Simulation summary

[r2SCAN+rVV10] alpha-Cu2BaS2: density = 5.76 g/cm³, energy above competing phases = -9 meV/atom, cohesive energy = 4.47 eV/atom
[r2SCAN+rVV10] Na2ThSb2 (space group P-3m1): density = 5.53 g/cm³, cohesive energy = 3.65 eV/atom